Calculated properties

monoclinic Mg<sub>8</sub>RuRh<sub>3</sub>Ir<sub>2</sub>Au<sub>2</sub> (space group Pm) by mBEEF (remark: doubtful: it includes the strain energy of another functional's geometry) -> mixing enthalpy with respect to R-3m Mg<sub>4</sub>Rh<sub>2</sub>IrAu and R-3m Mg<sub>4</sub>Ru<sub>2</sub>IrAu -0.242 meV/atom